First-principles data

SevenNet-0 (machine-learned potential) gives Sc3SeS2 (Immm) a bulk elastic modulus of 87 GPa.
HSE06 gives the (100) surface of Ca2Pd2Bi (C2/c) (9.7 Å film) (remark: doubtful: this k-mesh is coarse for a metal) an electron affinity of 2.39 eV.
PBEsol gives Cu2FeGe3 (Cmmm) a mean atomic volume of 14.5 Å^3/atom.
PBEsol predicts that the (100) surface of TiTa8 (I4/mmm) (thickness t = 9.8 Å) has a surface energy σ of 2.74 J/m2.
MS-B86bl predicts that Ge substituting for Si in CaRh2Si2 (I4/mmm) (1 in 10) (remark: doubtful: it includes the strain energy of another functional's geometry) has a substitution energy of 0.25 eV.
MEAM (force field) predicts that Mn3Co (Fm-3m) has a bulk elastic modulus of 156 GPa.
HSE06 gives an Al-on-Ga substitution (Al_{Ga}) in Sr3Ga3Ge2NbO14 (P321) (substituted fraction x = 1/6) a substitution energy of -2.88 eV.
PBEsol gives BaSr3SnS5 (Cm) a calculated electronic band gap of 1.58 eV.